| crystal | system | method | remark | oxygen-17 quadrupolar coupling C_Q [MHz] |
|---|---|---|---|---|
| a-InGaZnO4 model prepared by cooling at 270 K/ps | O atom (bonded to 3 In at 2.11 to 2.13 Å), defect-free, quenched sample 5 | r2SCAN with semicore states | such values missed their lab check; a learned potential made the glass | 5.69 |